SevenNet-l3i5 (machine-learned potential) gives NbMn8Ni3 (P3m1) a lowest Γ-point phonon frequency excluding acoustic modes (imaginary reported as negative) of 69.60 cm⁻¹.

r2SCAN predicts that MnCo4Fe4 (I4/mmm) (remark: doubtful: it relaxed to a cell whose proportions differ from the given one's by over 8%) has a lowest Γ-point phonon frequency excluding acoustic modes (imaginary reported as negative) of 47.34 cm⁻¹.